Simulation summary

Q: What does r2SCAN+rVV10 give for a vacuum-separated HfO2 (001) slab containing 6 cation layers and constructed from the monoclinic structure (space group P21/c) (2×1 cell, bare, doped with 1 Ca for Hf and 1 O vacancy per 53 Å² cell, dopants in the second cation layer) (remark: this method missed its lab check; includes a lasting rearrangement of the host; includes a move of the O vacancy to the surface)?
A: The segregation energy per Ca atom from the film center, negative if favored is -0.942 eV per Ca.